Formula & Symmetry & Method & Density of electronic states g(E) within roughly 0.2 eV on either side of the Fermi level [states/eV per atom] & Spin polarization near the Fermi level [%] & Maximum local spin moment [μ_B] \\
\hline
Co4InBi & P-6m2 & WC & 1.727 & -62.09 & 1.320 \\